Simulation summary

AgAl7 (space group Cmmm); r²SCAN; electron-phonon coupling constant λ: 0.417; electron mean free path λ (300 K): 15.11 nm
Ga2Al2N3As (space group Pm); r²SCAN; mean density of states in a window of roughly ±0.4 eV centred on EF: 0.021 states/eV per atom